Compound & Space group & System & Theory & Lowest optical phonon at the zone centre (negative if imaginary) [cm⁻¹] \\
\hline
YGa & Cmcm & on the lattice of YSi & DFT (r2SCAN) & 103.6 \\